(010)-oriented CaMg2Sb2 surface [No. 43] | r2SCAN+rVV10 | surface energy: 0.7 J/m2
(001)-oriented K3W2O7 surface [No. 139] | r2SCAN+rVV10 | surface energy: 0.3 J/m2